DFT results

Formula	Symmetry	System	Method	V/N [Å3/atom]
Rb₂Li₃InS₄	Ibam, no. 72	-	r2SCAN	23.5
koettigite (Zn₃(AsO₄)₂·8H₂O)	-	-	r2SCAN+rVV10	8.2
NaVO3·H2O	P21	-	r2SCAN	11.0
Rb2Ta3SnSb4	R-3m	-	r2SCAN+rVV10	29.1
ZnBeTe₂	P4̄m2, no. 115	-	r2SCAN	25.5
WPt2	P63/mmc	no spin	r2SCAN	15.4
γ-InSe	R3m, no. 160	-	r2SCAN+rVV10	29.4
Li₃TcO₅	P1̄, no. 2	-	r2SCAN+rVV10	10.8